When CoBaO3 (BaNiO3 type, P63/mmc) is measured, the density is 6.1 g/cm³. Within r2SCAN+U, CoBaO3 in #63 is found to have a D_calc of 5.36 g/cm3. Within r2SCAN meta-GGA, Ta3Ti in #225 is found to have a Ti spin moment magnitude (with SOC) of 0.75 μ_B, a Ta spin moment magnitude (with SOC) of 0.17 μ_B and a total spin moment (SOC included) of 1.15 μB per formula unit. Ni3In2Se2 in R-3m was studied in r2SCAN meta-GGA, where its bulk modulus K equals 80 GPa. CrFe2K2Se4 in #12 was studied in r2SCAN shifted to the HSE06 gap, where its RI at 589 nm (along a) equals 2.46, its refractive index at 589 nm normal to the ab plane equals 2.37 and its refractive index at 589 nm for light polarized along b equals 3.00.